DFT results

## the reaction cyclo[C(CC)CCHCCHCH]* + O* → cyclo[C(CC)CCCCHCH]* + OH* on Ru(10-11)
harmonic transition-state theory on optB88-vdW//rev-vdW-DF2 results
remark: the same calculation in rev-vdW-DF2 missed its lab check on barriers
common logarithm of the rate constant of the forward reaction in s⁻¹ per site, at 200 °C and unit coverages: -3.3
common logarithm of the rate constant of the forward reaction in s⁻¹ per site, at 300 °C and unit coverages: -0.5
common logarithm of the rate constant of the forward reaction in s⁻¹ per site, at 400 °C and unit coverages: 1.6
log₁₀(k_−1/s⁻¹), reverse step, per site with θ = 1 for each reacting adsorbate, T = 300 °C: 6.7